Computed values

formula	space group	theory	mean electron effective mass [electron masses]
Cu$_{2}$InAlSSe$_{3}$	P1	r²SCAN	0.13